Calculated properties

Task: estimate the DFT (LDA) result for cristobalite-type boron phosphate (I-4, tetragonal).
Answer: mean electron mass 0.66 electron masses